{"formula": "MnP-type IrSi", "sg": "Pnma", "case": "(001) surface, 12.5 Å film", "xc": "GGA-PBEsol", "surface energy [J/m²]": 2.5}
{"formula": "θ-tantalum(III) nitride(11-20)", "case": "7.4 Å film", "xc": "MACE-MPA-0 (machine-learned potential)", "surface energy [J/m²]": 2.7}
{"formula": "S3SeTeZn5(010)", "sg": "Imm2, #44", "case": "5.9 Å film", "xc": "r²SCAN", "surface energy [J/m²]": 0.5}
{"formula": "yttrium orthoniobate(001)", "sg": "P2/c, #13", "case": "10.5 Å film", "xc": "MACE-MPA-0 (machine-learned potential)", "surface energy [J/m²]": 0.8}
{"formula": "Sc2Se3", "sg": "Pnma", "case": "(010) surface, 3.8 Å film", "xc": "SevenNet-l3i5 (machine-learned potential)", "surface energy [J/m²]": 0.3}
{"formula": "magnesium monosulfide(10-10)", "sg": "P63mc, #186", "case": "10.3 Å film", "xc": "LDA", "surface energy [J/m²]": 0.8}
{"formula": "ordered Ge0.5Si0.5O2(001)", "sg": "P21/c, #14", "case": "9.4 Å film", "xc": "GGA-PBEsol", "surface energy [J/m²]": 1.8}
{"formula": "CrGeMoSi(001)", "sg": "P21, #4", "case": "9.7 Å film", "xc": "GGA-PBEsol", "remark": "doubtful: it includes the strain energy of another functional's geometry", "surface energy [J/m²]": 2.6}
{"formula": "4H-metallic silver(10-10)", "sg": "P63/mmc, #194", "case": "7.6 Å film", "xc": "SCC-DFTB (tight binding)", "surface energy [J/m²]": 1.1, "observed": "Ag (Fm-3m): mean surface energy 1.13 J/m²"}
{"formula": "CoNi2Al3", "sg": "P21/m", "case": "(010) surface, 4.0 Å film", "xc": "PET-OMat-S (machine-learned potential)", "surface energy [J/m²]": 1.7}
{"formula": "rhombohedral perovskite lanthanum cobaltate(11-20)", "case": "5.4 Å film", "xc": "r²SCAN", "remark": "doubtful: it includes the strain energy of another functional's geometry", "surface energy [J/m²]": 1.4}
{"formula": "phi-AgIn2", "sg": "I4/mcm", "case": "(101) surface, 13.4 Å film", "xc": "GGA-PBEsol", "remark": "doubtful: it includes the strain energy of another functional's geometry", "surface energy [J/m²]": 0.6}